Relaxed structures from a DFT study of these cases:
- a Ga vacancy with added 2 H near the interface of Al2O3 on GaN(0001)
- a Ga vacancy near the interface of Al2O3 on GaN(0001)

They can include metastable forms and reference structures, such as a clean host or a free molecule. Learned potentials proposed many of the starting structures, and made any amorphous part.

A periodic cell (Al52Ga74H6N75O79, net moment 1 μB), relaxed in r2SCAN:
286
Lattice="11.4785 0 0 -0.4415 11.47 0 -0.3313 -0.3754 23.6772" pbc="T T T"
N 7.801 5.47 0.044
N 0.745 10.066 0.028
N 8.688 2.431 0.116
N 2.479 3.991 0.064
N 10.896 4.774 0.083
N 6.908 8.53 0.15
N 6.489 0.151 0.225
N 0.289 1.672 0.177
N 4.694 6.245 0.176
N 1.631 7.048 0.246
N 3.848 9.338 0.174
N 9.982 7.812 0.303
N 9.1 10.869 0.279
Ga 5.107 1.458 0.663
Ga 2.113 2.181 0.679
Ga 10.429 3.003 0.74
Ga 7.305 3.714 0.671
Ga 4.26 4.446 0.744
Ga 2.493 10.604 0.732
Ga 8.251 0.711 0.845
Ga 1.165 5.225 0.766
Ga 9.526 5.977 0.786
Ga 6.506 6.727 0.767
Ga 3.427 7.553 0.813
Ga 0.286 8.339 0.821
Ga 5.614 9.809 0.806
Ga 10.917 11.321 0.776
Ga 8.63 9.068 0.883
N 5.151 1.435 2.659
N 2.08 2.2 2.657
N 10.469 2.97 2.702
N 7.361 3.722 2.675
N 4.273 4.485 2.71
N 1.193 5.26 2.723
N 9.578 6.007 2.746
N 6.496 6.782 2.731
N 5.613 9.851 2.748
N 2.507 10.618 2.702
N 10.921 11.372 2.726
N 8.252 0.687 2.773
N 3.403 7.559 2.752
N 0.319 8.327 2.762
N 8.687 9.087 2.808
Ga 3.398 0.936 3.326
Ga 0.323 1.699 3.335
Ga 5.606 3.211 3.323
Ga 2.514 3.975 3.341
Ga 7.808 5.494 3.349
Ga 4.73 6.268 3.347
Ga 6.474 0.18 3.356
Ga 8.698 2.481 3.353
Ga 10.911 4.745 3.365
Ga 1.64 7.038 3.374
Ga 10.025 7.796 3.373
Ga 6.919 8.566 3.392
Ga 3.839 9.355 3.356
Ga 0.763 10.111 3.384
Ga 9.148 10.884 3.38
N 6.501 0.19 5.311
N 3.406 0.952 5.291
N 0.333 1.708 5.301
N 8.725 2.477 5.315
N 5.622 3.234 5.289
N 2.524 3.994 5.307
N 10.929 4.756 5.324
N 7.83 5.524 5.307
N 4.743 6.298 5.305
N 1.653 7.05 5.33
N 10.047 7.815 5.334
N 6.946 8.598 5.339
N 3.856 9.366 5.311
N 0.77 10.118 5.337
N 9.167 10.894 5.331
Ga 5.171 1.458 5.934
Ga 7.39 3.742 5.934
Ga 4.296 4.511 5.92
Ga 9.597 6.025 5.944
Ga 6.514 6.806 5.937
Ga 3.424 7.58 5.934
Ga 8.727 9.107 5.946
Ga 2.541 10.644 5.946
Ga 11.373 -0.065 5.964
Ga 8.273 0.692 5.95
Ga 2.087 2.218 5.963
Ga 10.492 2.974 5.961
Ga 1.211 5.268 5.966
Ga 0.337 8.329 5.958
Ga 5.621 9.881 5.953
N -0.077 -0.06 7.923
N 8.294 0.689 7.91
N 5.176 1.473 7.883
N 2.093 2.236 7.934
N 10.514 2.98 7.927
N 7.409 3.75 7.886
N 4.307 4.541 7.872
N 1.22 5.286 7.939
N 9.612 6.032 7.901
N 6.542 6.84 7.886
N 3.439 7.604 7.889
N 0.362 8.338 7.932
N 8.764 9.12 7.897
N 5.638 9.906 7.908
N 2.555 10.659 7.896
Ga 8.739 2.473 8.533
Ga 5.628 3.256 8.488
Ga 7.836 5.54 8.52
Ga 4.774 6.329 8.489
Ga 1.694 7.077 8.541
Ga 10.066 7.817 8.504
Ga 6.986 8.642 8.507
Ga 3.873 9.39 8.538
Ga 0.807 10.131 8.53
Ga 6.513 0.232 8.553
Ga 3.426 0.966 8.56
Ga 0.34 1.706 8.614
Ga 2.566 4.018 8.554
Ga 10.926 4.767 8.569
Ga 9.198 10.903 8.565
N 5.629 3.282 10.412
N 4.816 6.359 10.422
N 9.987 7.761 10.446
N 7.021 8.704 10.446
N 6.498 0.296 10.51
N 3.413 0.988 10.516
N 8.749 2.479 10.474
N 2.605 4.039 10.527
N 7.813 5.539 10.477
N 1.895 6.947 10.503
N 3.89 9.424 10.492
N 0.883 10.199 10.476
N 9.246 10.92 10.52
N 0.34 1.694 10.615
N 10.919 4.767 10.551
H 10.894 7.953 10.868
H 0.717 9.272 10.863
Ga 7.387 3.734 11.028
Ga 4.4 4.592 11.076
Ga 1.221 5.26 11.138
Ga 6.565 6.903 11.073
Ga 8.794 9.162 11.118
Ga 5.675 9.966 11.066
Ga 8.296 0.705 11.19
Ga 5.146 1.569 11.174
Ga 2.122 2.26 11.179
Ga 10.462 2.968 11.181
Ga 9.552 6.008 11.163
Ga 3.581 7.659 11.162
Ga 2.612 10.692 11.211
Ga -0.047 -0.125 11.276
H 8.343 0.586 12.722
O 7.282 3.334 12.836
O 6.736 7.427 12.833
O 4.718 2.003 12.944
O 4.9 4.796 12.899
O 4.105 7.552 12.926
O 9.219 9.007 12.929
O 5.451 10.03 12.894
O 1.823 2.446 13.014
O 1.153 5.089 12.956
O 9.147 6.193 12.958
O -0.097 10.783 13.034
O 10.338 3.086 13.121
O 2.654 10.854 13.083
O 0.138 7.75 13.699
Al 8.263 7.736 13.677
Al 5.627 3.31 13.76
Al 0.539 3.579 13.818
Al 5.493 8.433 13.85
Al 4.306 6.101 13.932
Al 4.243 10.862 13.948
Al 8.623 3.033 13.966
Al 10.793 9.321 13.989
Al 1.666 -0.205 14.32
Al 0.993 6.369 14.271
Al 2.93 2.416 14.433
Al 9.625 5.724 14.572
O 2.754 6.149 14.739
O 8.692 1.45 14.785
O -0.29 4.96 14.841
O 7.049 8.698 14.881
O 5.552 0.502 15
O 4.185 3.572 14.994
O 4.347 9.394 14.993
O 0.44 0.902 15.111
O 8.62 4.424 15.067
O 5.446 6.769 15.095
O 3.068 0.775 15.186
O 6.701 3.007 15.234
O 9.235 7.327 15.187
O 9.548 10.303 15.172
Al 10.193 0.59 15.347
O 0.793 9.807 15.274
O 1.488 3.165 15.353
Al 7.031 1.23 15.615
Al 8.043 9.769 15.903
O 0.865 6.519 16.267
Al 2.585 6.503 16.448
Al 6.617 7.443 16.37
Al 4.483 0.85 16.498
Al 7.37 4.32 16.451
O 7.305 11.204 16.517
Al 0.706 2.03 16.644
Al -0.025 5.051 16.632
Al 4.234 3.902 16.734
Al 4.056 9.191 16.679
O 10.38 1.542 16.818
O 2.602 8.211 16.841
Al 0.94 9.049 16.84
O 7.557 6.08 17.019
Al 9.392 7.453 17.054
O 6.107 1.433 17.22
O 10.015 5.792 17.175
O 7.988 8.57 17.168
O 3.736 2.321 17.294
O 5.784 4.34 17.414
O 3.139 5.169 17.433
O 5.279 8.101 17.403
O 10.743 8.68 17.362
O 3.931 10.771 17.462
O 0.188 3.609 17.568
O 8.511 3.736 17.729
Al 7.105 0.345 18.074
O 1.518 1.349 18.122
Al 9.51 2.381 18.063
O 1.494 9.792 18.44
Al 8.867 5.362 18.599
O 8.47 1.118 18.772
Al 3.225 2.262 18.988
Al 10.189 9.219 19.018
O 9.519 7.239 19.069
Al 4.997 7.644 19.101
Al 1.475 -0.085 19.172
Al 5.791 4.573 19.212
O 5.867 10.742 19.225
O -0.685 10.958 19.176
O 1.518 6.592 19.318
Al 0.247 3.468 19.428
O 2.096 3.633 19.434
Al 2.831 5.297 19.38
O 4.558 5.973 19.413
O 3.664 8.777 19.442
O 8.658 10.096 19.441
Al 4.046 10.618 19.378
O 10.554 2.137 19.491
O 3.344 0.55 19.627
O 10.545 4.893 19.595
Al 1.838 8.398 19.622
Al 9.842 0.429 19.695
O 4.737 3.2 19.708
O 7.435 5.085 19.736
Al -0.369 6.634 19.823
O 6.442 8.048 19.945
Al 7.072 9.634 19.856
O 0.018 8.47 20.055
O 1.498 -0.335 21.107
O 0.469 3.574 21.334
O 2.94 5.163 21.306
O 3.917 10.576 21.331
O 9.292 0.601 21.422
O 6.663 2.012 21.366
O 1.956 8.581 21.45
O 3.336 2.245 21.573
Al 5.176 2.885 21.566
O 8.876 3.803 21.604
O 5.712 4.725 21.556
Al 7.522 5.076 21.637
O 10.736 6.331 21.59
O 7.172 9.723 21.635
Al 3.092 0.416 21.66
O 7.95 6.872 21.733
O 4.765 7.604 21.735
Al 0.393 9.54 21.749
Al 2.175 3.62 21.838
Al 10.522 4.509 21.832
O 9.972 9.229 21.778
Al 8.286 2.09 21.905
Al 6.569 8.032 21.889
Al 4.402 5.864 21.993
Al 3.584 8.955 21.991
Al 8.702 10.441 22.132
Al 9.55 7.502 22.154
H -0.064 1.281 22.832
H 6.196 -0.247 22.881
H 1.297 6.706 22.903
N 3.037 0.482 23.643
N 5.207 2.837 23.658

A periodic cell (Al52Ga74H6N75O79, net moment 1 μB), relaxed in r2SCAN:
286
Lattice="11.4785 0 0 -0.4415 11.47 0 -0.3313 -0.3754 23.6772" pbc="T T T"
N 7.816 5.474 0.035
N 0.754 10.074 0.048
N 8.698 2.437 0.122
N 2.484 3.988 0.058
N 10.908 4.769 0.124
N 6.917 8.536 0.14
N 6.496 0.154 0.221
N 0.294 1.673 0.184
N 4.706 6.246 0.175
N 1.639 7.046 0.241
N 3.854 9.34 0.166
N 9.996 7.811 0.296
N 9.106 10.875 0.275
Ga 5.115 1.461 0.666
Ga 2.119 2.181 0.688
Ga 7.311 3.721 0.674
Ga 4.267 4.447 0.744
Ga 2.505 10.606 0.743
Ga 8.254 0.713 0.848
Ga 10.434 2.993 0.767
Ga 1.186 5.225 0.784
Ga 9.528 5.983 0.8
Ga 6.517 6.73 0.765
Ga 3.437 7.555 0.813
Ga 0.297 8.339 0.827
Ga 5.62 9.81 0.804
Ga 10.92 11.324 0.79
Ga 8.638 9.071 0.878
N 5.155 1.435 2.657
N 2.083 2.198 2.661
N 10.471 2.965 2.717
N 7.363 3.723 2.673
N 4.277 4.482 2.707
N 1.2 5.257 2.728
N 9.579 6.006 2.749
N 6.5 6.781 2.725
N 3.408 7.556 2.748
N 5.616 9.849 2.744
N 2.513 10.615 2.705
N 10.922 11.37 2.733
N 8.253 0.686 2.774
N 0.324 8.323 2.761
N 8.69 9.086 2.802
Ga 3.403 0.934 3.331
Ga 0.327 1.695 3.347
Ga 5.609 3.209 3.329
Ga 6.475 0.177 3.36
Ga 8.695 2.48 3.362
Ga 2.52 3.973 3.352
Ga 10.916 4.745 3.372
Ga 7.808 5.492 3.356
Ga 4.734 6.266 3.351
Ga 1.646 7.037 3.381
Ga 10.028 7.796 3.376
Ga 6.921 8.563 3.394
Ga 3.844 9.35 3.363
Ga 0.767 10.107 3.389
Ga 9.147 10.882 3.385
N 6.496 0.183 5.312
N 3.408 0.944 5.291
N 0.331 1.702 5.307
N 8.718 2.475 5.32
N 5.624 3.227 5.293
N 2.525 3.99 5.31
N 10.929 4.753 5.322
N 7.826 5.518 5.308
N 4.744 6.293 5.304
N 1.653 7.045 5.325
N 10.045 7.809 5.327
N 6.941 8.59 5.337
N 3.856 9.358 5.312
N 0.769 10.111 5.335
N 9.162 10.89 5.333
Ga 5.17 1.453 5.943
Ga 4.299 4.508 5.925
Ga 9.594 6.019 5.943
Ga 6.512 6.798 5.95
Ga 3.418 7.571 5.948
Ga 8.723 9.096 5.942
Ga 2.541 10.634 5.949
Ga 11.372 -0.076 5.964
Ga 8.265 0.689 5.952
Ga 2.092 2.211 5.961
Ga 10.488 2.974 5.96
Ga 7.386 3.741 5.952
Ga 1.21 5.268 5.98
Ga 0.335 8.317 5.963
Ga 5.618 9.873 5.963
N -0.085 -0.074 7.926
N 8.277 0.688 7.911
N 5.169 1.464 7.894
N 2.096 2.219 7.925
N 10.502 2.976 7.92
N 7.404 3.749 7.906
N 4.311 4.532 7.871
N 1.212 5.279 7.938
N 9.605 6.021 7.889
N 6.542 6.827 7.897
N 3.432 7.594 7.888
N 0.352 8.322 7.918
N 8.752 9.107 7.886
N 5.632 9.899 7.918
N 2.55 10.643 7.896
Ga 8.733 2.468 8.54
Ga 5.621 3.249 8.504
Ga 2.563 4.011 8.54
Ga 4.763 6.325 8.502
Ga 10.069 7.803 8.505
Ga 6.981 8.628 8.515
Ga 3.864 9.368 8.546
Ga 0.805 10.098 8.517
Ga 9.174 10.887 8.531
Ga 6.501 0.223 8.567
Ga 3.419 0.944 8.568
Ga 0.337 1.708 8.574
Ga 10.917 4.768 8.568
Ga 7.847 5.54 8.553
Ga 1.688 7.072 8.626
N 5.622 3.265 10.437
N 4.818 6.349 10.427
N 9.85 7.717 10.409
N 6.481 0.286 10.533
N 3.397 0.94 10.532
N 8.748 2.469 10.487
N 2.607 3.998 10.496
N 10.912 4.758 10.545
N 7.839 5.534 10.522
N 1.769 7.036 10.527
N 7.006 8.692 10.456
N 3.874 9.393 10.498
N 0.859 10.134 10.48
N 9.207 10.906 10.489
N 0.331 1.684 10.576
H 0.68 9.173 10.795
Ga 7.386 3.728 11.038
Ga 1.251 5.311 11.015
Ga -0.064 -0.143 11.075
Ga 2.116 2.249 11.143
Ga 4.377 4.591 11.059
Ga 6.547 6.882 11.071
Ga 3.473 7.597 11.123
Ga 8.79 9.15 11.117
Ga 5.647 9.941 11.06
Ga 8.281 0.699 11.193
Ga 5.114 1.557 11.185
Ga 10.472 2.975 11.161
Ga 2.588 10.635 11.221
Ga 9.596 6.009 11.257
H 8.389 0.57 12.726
O 1.179 5.019 12.844
O 6.703 7.377 12.846
O 7.277 3.314 12.851
O 4.853 4.793 12.903
O 4.03 7.529 12.92
O 9.176 8.996 12.937
O 5.433 10.007 12.891
O 4.65 2.012 12.986
O 1.82 2.396 12.976
O -0.206 10.823 13.008
O 10.381 3.087 13.128
O 9.194 6.17 13.091
O 2.613 10.809 13.128
H 11.259 0.088 13.45
O 0.168 7.768 13.627
Al 8.244 7.69 13.663
Al 5.612 3.334 13.762
Al 0.588 3.57 13.789
Al 5.435 8.39 13.829
Al 8.678 3.062 13.935
Al 4.201 6.083 13.93
Al 4.252 10.855 13.949
Al 1 6.346 13.994
Al 10.664 9.155 14.123
Al 2.991 2.357 14.34
Al 1.298 11.163 14.465
O 8.693 1.493 14.803
Al 9.675 5.792 14.82
O 2.616 6.143 14.753
O -0.124 5.11 14.877
O 7.007 8.64 14.884
O 5.553 0.518 14.997
O 4.156 3.583 14.99
O 4.361 9.413 14.999
O 0.392 0.798 15.076
O 8.667 4.404 15.065
O 5.307 6.778 15.109
O 3.073 0.74 15.225
O 6.663 3.039 15.246
O 9.356 7.544 15.169
O 9.494 10.318 15.161
O 1.507 3.077 15.288
O 0.718 9.694 15.296
Al 10.13 0.588 15.446
Al 7.029 1.266 15.605
Al 7.996 9.741 15.886
Al 6.532 7.448 16.343
Al 7.359 4.327 16.416
O 7.774 -0.247 16.494
Al 4.503 0.862 16.519
Al 2.574 6.541 16.461
Al 0.741 2.061 16.623
Al 4.231 3.915 16.726
Al 0.037 5.176 16.7
O 0.846 6.737 16.671
Al 4.086 9.227 16.685
O 10.418 1.601 16.829
O 2.676 8.242 16.804
Al 0.904 8.796 16.833
O 9.924 5.804 16.907
O 7.517 6.099 16.87
Al 9.335 7.51 17.091
O 6.134 1.44 17.223
O 7.907 8.588 17.191
O 3.765 2.331 17.306
O 5.783 4.352 17.418
O 3.128 5.181 17.418
O 5.272 8.122 17.429
O 10.649 8.755 17.366
O 0.282 3.663 17.515
O 3.959 10.791 17.487
O 8.509 3.76 17.707
Al 7.131 0.342 18.063
O 1.542 1.345 18.08
Al 9.504 2.411 18.062
O 1.449 9.721 18.424
Al 8.9 5.353 18.572
O 8.496 1.125 18.758
Al 3.265 2.269 19.003
O 9.492 7.12 18.969
Al 10.274 9.349 18.998
Al 1.535 -0.095 19.123
Al 4.992 7.652 19.117
Al 5.806 4.575 19.21
O 5.91 10.735 19.22
O -0.644 11.044 19.187
Al 0.28 3.5 19.388
O 2.125 3.63 19.439
O 10.603 4.924 19.406
Al 2.845 5.304 19.391
O 4.568 5.973 19.407
O 1.547 6.593 19.399
O 8.711 10.112 19.444
Al 4.086 10.621 19.401
O 10.563 2.193 19.474
O 3.664 8.791 19.475
O 3.353 0.538 19.611
Al 1.831 8.394 19.646
Al 9.87 0.485 19.709
O 4.766 3.194 19.717
O 7.458 5.085 19.712
Al -0.376 6.628 19.794
Al 7.123 9.61 19.823
O 6.452 8.043 19.943
O -0.025 8.445 20.033
O 1.076 11.131 21.106
O 0.472 3.627 21.308
O 2.972 5.151 21.313
O 3.935 10.588 21.34
O 9.318 0.622 21.427
O 6.687 2.023 21.365
O 5.738 4.735 21.546
O 10.692 6.286 21.545
O 1.937 8.596 21.462
O 3.34 2.24 21.559
Al 5.196 2.89 21.572
O 8.909 3.812 21.593
Al 7.546 5.089 21.619
O 7.205 9.723 21.609
Al 3.097 0.416 21.672
O 7.961 6.884 21.721
O 4.77 7.608 21.728
Al 2.183 3.622 21.831
O 9.998 9.238 21.794
Al 0.402 9.567 21.787
Al 8.303 2.103 21.917
Al 10.539 4.495 21.92
Al 6.579 8.043 21.882
Al 4.424 5.864 21.997
Al 3.585 8.958 21.983
Al 9.563 7.503 22.15
Al 8.719 10.451 22.128
H -0.066 1.28 22.841
H 6.201 -0.244 22.877
H 1.311 6.7 22.898
N 3.044 0.485 23.647
N 5.215 2.841 23.65

A periodic cell (Al52Ga74H6N75O79, charge -1), relaxed in r2SCAN:
286
Lattice="11.4785 0 0 -0.4415 11.47 0 -0.3313 -0.3754 23.6772" pbc="T T T"
N 7.801 5.469 0.038
N 0.744 10.064 0.024
N 8.688 2.429 0.116
N 2.479 3.989 0.059
N 10.897 4.771 0.081
N 6.905 8.529 0.147
N 6.488 0.148 0.224
N 0.289 1.67 0.175
N 4.694 6.243 0.176
N 1.632 7.044 0.243
N 3.846 9.335 0.174
N 9.982 7.81 0.3
N 9.099 10.867 0.276
Ga 5.107 1.456 0.671
Ga 2.112 2.18 0.685
Ga 10.43 3 0.749
Ga 7.305 3.712 0.68
Ga 2.492 10.602 0.74
Ga 4.259 4.444 0.751
Ga 1.166 5.222 0.773
Ga 9.526 5.974 0.791
Ga 6.506 6.725 0.775
Ga 3.426 7.549 0.823
Ga 0.287 8.335 0.825
Ga 5.612 9.806 0.815
Ga 10.916 11.32 0.782
Ga 8.25 0.708 0.852
Ga 8.629 9.065 0.887
N 5.152 1.43 2.658
N 2.082 2.195 2.656
N 10.47 2.965 2.703
N 7.361 3.718 2.674
N 4.275 4.479 2.71
N 1.195 5.254 2.721
N 9.578 6.001 2.742
N 6.497 6.777 2.73
N 5.614 9.845 2.749
N 2.509 10.612 2.699
N 10.921 11.367 2.723
N 8.252 0.681 2.773
N 3.405 7.553 2.753
N 0.321 8.32 2.756
N 8.687 9.082 2.803
Ga 3.399 0.93 3.337
Ga 0.324 1.692 3.345
Ga 5.607 3.204 3.334
Ga 6.475 0.174 3.368
Ga 8.698 2.475 3.364
Ga 2.515 3.97 3.354
Ga 10.913 4.74 3.376
Ga 7.81 5.489 3.361
Ga 4.732 6.263 3.361
Ga 1.64 7.034 3.386
Ga 10.026 7.792 3.382
Ga 6.922 8.561 3.405
Ga 3.84 9.348 3.37
Ga 0.763 10.104 3.392
Ga 9.148 10.877 3.392
N 6.502 0.18 5.314
N 3.408 0.942 5.291
N 0.336 1.698 5.3
N 8.725 2.468 5.316
N 5.625 3.224 5.292
N 2.528 3.986 5.311
N 10.934 4.749 5.325
N 7.834 5.515 5.309
N 4.747 6.289 5.311
N 1.655 7.043 5.329
N 10.05 7.806 5.325
N 6.95 8.589 5.342
N 3.86 9.355 5.314
N 0.772 10.109 5.327
N 9.168 10.884 5.329
Ga 5.171 1.446 5.95
Ga 7.393 3.735 5.95
Ga 4.301 4.502 5.933
Ga 11.377 -0.081 5.98
Ga 8.276 0.68 5.965
Ga 2.09 2.205 5.975
Ga 10.495 2.965 5.969
Ga 1.215 5.265 5.982
Ga 9.604 6.024 5.964
Ga 6.521 6.799 5.954
Ga 3.423 7.571 5.953
Ga 0.334 8.325 5.984
Ga 8.737 9.094 5.968
Ga 5.625 9.871 5.972
Ga 2.537 10.63 5.965
N -0.079 -0.076 7.915
N 8.291 0.679 7.916
N 5.176 1.459 7.892
N 2.098 2.221 7.937
N 10.515 2.966 7.922
N 7.409 3.74 7.895
N 4.316 4.528 7.88
N 1.23 5.28 7.948
N 9.62 6.019 7.9
N 6.551 6.83 7.894
N 3.442 7.589 7.9
N 0.366 8.329 7.917
N 8.775 9.108 7.9
N 5.647 9.895 7.919
N 2.561 10.642 7.892
Ga 8.742 2.46 8.54
Ga 5.631 3.238 8.504
Ga 7.852 5.533 8.538
Ga 4.782 6.322 8.5
Ga 7.008 8.635 8.531
Ga 6.513 0.222 8.573
Ga 3.422 0.936 8.581
Ga 0.339 1.68 8.616
Ga 2.569 4.004 8.557
Ga 10.927 4.755 8.568
Ga 1.685 7.083 8.561
Ga 10.09 7.808 8.604
Ga 3.873 9.383 8.551
Ga 0.807 10.109 8.623
Ga 9.206 10.886 8.573
N 5.625 3.263 10.432
N 4.824 6.354 10.429
N 6.496 0.295 10.535
N 3.424 0.974 10.532
N 8.744 2.462 10.482
N 2.606 4.035 10.528
N 10.922 4.747 10.543
N 7.81 5.507 10.493
N 10.044 7.743 10.478
N 7.031 8.703 10.466
N 3.9 9.415 10.499
N 0.876 10.156 10.486
N 9.242 10.907 10.523
N 0.328 1.694 10.599
N 1.796 7.041 10.558
H 1.101 7.761 10.804
Ga 7.388 3.716 11.031
Ga 2.108 2.239 11.139
Ga 4.401 4.588 11.063
Ga 1.227 5.267 11.084
Ga 9.574 6.059 11.103
Ga 6.582 6.899 11.06
Ga 3.571 7.643 11.132
Ga 8.901 9.097 11.071
Ga 5.678 9.952 11.061
Ga 8.314 0.673 11.194
Ga 5.123 1.557 11.191
Ga 10.466 2.956 11.153
Ga 2.526 10.634 11.186
Ga -0.431 11.265 11.205
H 8.351 0.601 12.732
H -0.154 7.583 12.694
O 6.758 7.398 12.846
O 7.27 3.308 12.852
O 4.915 4.8 12.894
O 1.136 5.085 12.932
O 4.117 7.551 12.918
O 5.472 10.02 12.902
O 4.642 2.046 12.987
O 1.81 2.423 12.989
O 9.207 6.203 12.962
O 9.257 9.016 12.969
O 10.339 3.064 13.129
O 2.652 10.843 13.101
O -0.128 10.863 13.068
O 0.187 7.755 13.59
Al 8.293 7.725 13.662
Al 5.623 3.331 13.766
Al 0.546 3.542 13.784
Al 5.511 8.421 13.826
Al 8.642 3.012 13.938
Al 4.324 6.102 13.914
Al 4.247 10.829 13.935
Al 10.708 9.482 14.015
Al 1.672 -0.196 14.301
Al 2.995 2.401 14.341
Al 1.022 6.273 14.28
Al 9.6 5.692 14.579
O 2.767 6.153 14.724
O 8.67 1.459 14.812
O -0.293 4.959 14.83
O 7.062 8.676 14.887
O 5.531 0.496 14.992
O 4.17 3.607 14.995
O 4.363 9.374 14.997
O 8.608 4.391 15.067
O 5.441 6.751 15.107
O 3.051 0.791 15.2
O 0.454 0.872 15.174
O 9.298 7.328 15.182
O 0.743 9.755 15.231
O 9.519 10.351 15.212
O 6.657 3.014 15.262
O 1.497 3.164 15.314
Al 10.19 0.638 15.365
Al 7.001 1.238 15.614
Al 8.014 9.776 15.91
O 0.864 6.545 16.194
Al 7.349 4.315 16.45
Al 2.593 6.525 16.43
Al 6.609 7.439 16.361
Al 4.455 0.859 16.488
O 7.262 11.198 16.521
Al 0.738 2.053 16.633
Al -0.013 5.06 16.62
Al 4.219 3.914 16.73
Al 4.061 9.196 16.68
O 10.382 1.615 16.811
O 2.59 8.229 16.83
Al 0.927 9.064 16.835
O 7.571 6.083 16.993
Al 9.39 7.448 17.046
O 6.081 1.437 17.224
O 10.03 5.791 17.178
O 7.99 8.568 17.168
O 3.724 2.336 17.303
O 5.768 4.361 17.425
O 3.119 5.19 17.426
O 5.276 8.098 17.406
O 10.741 8.678 17.363
O 3.921 10.774 17.46
O 0.248 3.643 17.567
O 8.494 3.747 17.737
Al 7.078 0.349 18.073
O 1.508 1.367 18.14
Al 9.483 2.388 18.068
O 1.484 9.805 18.431
Al 8.87 5.364 18.603
O 8.459 1.112 18.759
Al 3.232 2.27 19.001
Al 10.18 9.22 19.017
O 9.512 7.238 19.064
Al 4.991 7.646 19.104
Al 1.467 -0.074 19.175
Al 5.786 4.578 19.224
O 5.856 10.743 19.23
O -0.694 10.964 19.167
O 1.507 6.6 19.304
Al 0.251 3.47 19.419
O 2.104 3.641 19.447
Al 2.822 5.308 19.378
O 4.548 5.976 19.412
O 3.652 8.779 19.426
O 8.65 10.097 19.436
Al 4.035 10.619 19.377
O 10.54 2.149 19.482
O 3.341 0.552 19.627
O 10.542 4.893 19.588
Al 1.828 8.407 19.617
Al 9.833 0.433 19.689
O 4.743 3.197 19.716
O 7.433 5.096 19.737
Al -0.377 6.634 19.82
O 6.436 8.052 19.944
Al 7.066 9.638 19.858
O 0.012 8.474 20.047
O 1.491 -0.333 21.103
O 0.465 3.574 21.326
O 2.932 5.175 21.307
O 3.908 10.571 21.327
O 9.288 0.602 21.415
O 6.666 2.014 21.362
O 1.951 8.584 21.442
O 5.708 4.73 21.55
O 3.332 2.245 21.568
Al 5.178 2.883 21.576
O 8.874 3.804 21.6
Al 7.52 5.08 21.644
O 10.731 6.331 21.584
O 7.169 9.726 21.634
Al 3.088 0.416 21.666
O 7.947 6.877 21.729
O 4.759 7.606 21.727
Al 2.172 3.624 21.835
Al 10.521 4.507 21.838
O 9.968 9.23 21.771
Al 0.389 9.542 21.755
Al 8.285 2.092 21.912
Al 6.566 8.035 21.894
Al 4.398 5.866 21.998
Al 3.577 8.954 21.998
Al 8.7 10.443 22.134
Al 9.548 7.503 22.157
H -0.064 1.281 22.831
H 6.195 -0.251 22.88
H 1.301 6.7 22.9
N 3.036 0.48 23.64
N 5.207 2.836 23.653
